Computed values

1. La2CdZnBi2O2 (P-4m2): DFT-PBEsol (remark: doubtful: the gap is so narrow that the bands may be inverted) harmonic average of the effective mass of holes over crystal directions 0.185 m₀
2. SrPb2As2 (strontium lead arsenide) (P-3m1): EV93 harmonic average of the effective mass of holes over crystal directions 0.281 m₀
3. Ag4Bi3SbO4S4 (I4mm): DFT-PBEsol harmonic average of the effective mass of holes over crystal directions 0.430 m₀
4. MgMnTeO6 (P312), at 8 GPa: DFT (LDA) (remark: not the ground state) harmonic average of the effective mass of holes over crystal directions 2.729 m₀, maximum site-projected spin moment 2.544 μ_B
5. CaMgO2 (calcium magnesium oxide) (Pmmn): revTPSS harmonic average of the effective mass of holes over crystal directions 0.879 m₀
6. LiCd2GaS4 (I-4), +1.5% biaxial strain in the (001) plane: PBEsol+D3(BJ) harmonic average of the effective mass of holes over crystal directions 0.528 m₀
7. FeC4O4 (Ibam), +2% uniaxial strain along [100], other dimensions held: MS-PBEl harmonic average of the effective mass of holes over crystal directions 3.499 m₀
8. Au2MgSiSeTe3 (P1): vdW-DF-cx harmonic average of the effective mass of holes over crystal directions 0.745 m₀
9. C16H4F6P2Se2 (P-1), at 3 GPa: rVV10 harmonic average of the effective mass of holes over crystal directions 1.692 m₀
10. Cs3SF (Pm-3m): DFT-PBEsol harmonic average of the effective mass of holes over crystal directions 0.786 m₀, arithmetic mean of the Voigt and Reuss shear moduli 9.74 GPa, Young's modulus (Voigt–Reuss–Hill average) 25.27 GPa, second-order elastic constant C11 45.87 GPa, second-order elastic constant C12 8.30 GPa
11. LiLu2NbO6 (lithium lutetium niobium oxide) (P2_1/c), +1.6% biaxial strain in the (010) plane: r2SCAN+SOC (remark: doubtful) harmonic average of the effective mass of holes over crystal directions 2.791 m₀
12. CdBH5 (C2/c), -1.5% biaxial strain in the (001) plane: DFT (r2SCAN) harmonic average of the effective mass of holes over crystal directions 0.899 m₀
13. In5Ga3Se8 (indium gallium selenide) (Pm): DFT-PBEsol harmonic average of the effective mass of holes over crystal directions 0.405 m₀
14. 9R-BaGeO3 (R-3m): BLYP harmonic average of the effective mass of holes over crystal directions 1.760 m₀, arithmetic mean of the Voigt and Reuss shear moduli 55.37 GPa, Young's modulus (Voigt–Reuss–Hill average) 138.8 GPa, second-order elastic constant C11 187.0 GPa, second-order elastic constant C12 60.72 GPa
15. Cd7BeS6Se2 (P3m1), +2% biaxial strain in the (11-20) plane: DFT (r2SCAN) harmonic average of the effective mass of holes over crystal directions 0.470 m₀, strain-induced change in total energy 4.816 meV/atom, ⟨σ∥⟩ (tension positive) 1.682 GPa
16. InGa3N4 (indium gallium nitride) (R3m), +1.5% shear strain between [0001] and [1-100]: DFT (r2SCAN) harmonic average of the effective mass of holes over crystal directions 0.398 m₀, strain-induced change in total energy 0.657 meV/atom, shear stress 1.109 GPa
17. AlIn3Ga4As6Sb2 (Pm): MGGAC harmonic average of the effective mass of holes over crystal directions 0.203 m₀
18. C5H12S4 (I-4): hybrid DFT (HSE06) (remark: doubtful) harmonic average of the effective mass of holes over crystal directions 3.281 m₀
19. C8H9ClN2O3 (P-1): rVV10 (remark: doubtful) harmonic average of the effective mass of holes over crystal directions 4.270 m₀
20. P4SO7 (P-1): rev-vdW-DF2 (remark: doubtful) harmonic average of the effective mass of holes over crystal directions 1.959 m₀
21. CuInC4N4 (P-43m): hybrid DFT (HSE06) (remark: doubtful) harmonic average of the effective mass of holes over crystal directions 7.700 m₀
22. Pb4SSe2Te (P4mm): DFT (r2SCAN) harmonic average of the effective mass of holes over crystal directions 0.310 m₀
23. Ba2Si3O8 (P2_1), +0.75% biaxial strain in the (001) plane: TASK (remark: doubtful) harmonic average of the effective mass of holes over crystal directions 6.497 m₀
24. Ti2RuNiSb2 (titanium ruthenium nickel antimonide) (I-42d): DFT-PBEsol harmonic average of the effective mass of holes over crystal directions 0.773 m₀